Simulation summary

Q: What does r2SCAN+rVV10 give for P$_{3}$Sc$_{5}$ (space group P6$_{3}$/mcm) (remark: the magnetic order is undecided)?
A: The magnetic moment per atom is 0.00 μB per atom.

Task: estimate the r²SCAN result for wurtzite-stannite Ag$_{2}$GeHgS$_{4}$.
Answer: modulus of rigidity (G) 15 GPa and Young's modulus 42 GPa

Q: What does r²SCAN give for GaO$_{6}$TeY (10$\bar{1}$2) (space group P$\bar{3}$1c)?
A: The surface energy is 1.23 J m⁻².

Task: estimate the r²SCAN result for Li4Ni3Ti3O7(TeO6)(TeO3) (space group Cm).
Answer: magnetic moment per atom 0.00 μB per atom

Task: estimate the r²SCAN result for AlAsGa$_{2}$Te$_{3}$ (100) (space group Cm) (remark: may be polar).
Answer: surface energy 0.42 J m⁻²

Q: What does r²SCAN give for Ba$_{2}$O$_{6}$TeZn (100) (space group C2/m)?
A: The surface energy is 0.86 J m⁻².

Task: estimate the r²SCAN result for Na6MgBr8 (space group Fm-3m).
Answer: ΔH$_{f}$ -1.79 eV atom⁻¹

Q: What does r²SCAN give for LiO$_{21}$Ra$_{3}$Ta$_{3}$Ti$_{5}$ (201) (space group Cmc2$_{1}$)?
A: The surface energy is 1.12 J m⁻².

Q: What does r2SCAN+rVV10 give for DyNaS$_{2}$ (10$\bar{1}$7) (space group R$\bar{3}$m)?
A: The surface energy is 0.69 J m⁻².

Q: What does r²SCAN give for the (001) facet of roterbärite (BiCuPdSe$_{3}$)?
A: The surface energy is 0.25 J m⁻².

Q: What does PBEsol give for ordered Cu$_{2}$Sn$_{0.5}$Ge$_{0.5}$ (space group Cmcm)?
A: The magnetic moment per atom is 0.00 μB per atom.

Q: What does r²SCAN give for Al$_{3}$Ge$_{3}$Y (space group P6$_{3}$/mmc)?
A: The root-mean-square Fermi speed ⟨v_F²⟩^(1/2) is 4.91 10⁵ m/s, the unscreened plasma frequency along a is 1.95 eV, the plasma frequency ω$_{p}$ along b is 1.95 eV and the plasma frequency for light polarized along c is 1.97 eV.

Q: What does r²SCAN give for Ca$_{2}$Rh$_{3}$Si$_{5}$ (space group C2/c)?
A: The r2SCAN plasma frequency is 1.95 eV, the r2SCAN resistivity of a square wire of width 8 nm at 300 K is 138.0 micro-ohm cm, the r2SCAN electron-phonon resistivity at 77 K in the Ziman approximation is 14.42 micro-ohm cm, the Drude mean free time of electrons at 300 K from the r2SCAN functional is 12.0 fs, the temperature coefficient of the phonon-limited resistivity at 300 K in r2SCAN is 0.380 % per K and the resistivity ratio of the least conductive to the most conductive direction at the r2SCAN level is 1.82.

Q: What does r²SCAN give for AgPrSb$_{2}$ (space group P4/nmm) (remark: 4f moments left out)?
A: The magnetic moment per atom is 0.00 μB per atom.

Task: estimate the r²SCAN result for Ir$_{2}$Sc$_{3}$ (space group P$\bar{3}$m1).
Answer: modulus of rigidity (G) 43 GPa and Young's modulus 115 GPa

In experiments on FeSi2 (Cmce), the smallest direct gap is 0.89 eV (β, single crystal, n-type, extrapolated to 0 K, photoconductivity).
Q: What does G₀W₀@r2SCAN give for iron disilicide (space group Cmce) (start: r²SCAN)?
A: The minimum direct G0W0 band gap (r2SCAN starting point) is 1.20 eV and the difference between the direct and fundamental band gaps (G0W0 from r2SCAN) is 0.01 eV.